Computed values

full-Heusler SnPd₂Sc | DFT (LDA) (remark: without LO-TO splitting) | highest Γ-point phonon frequency: 215 cm-1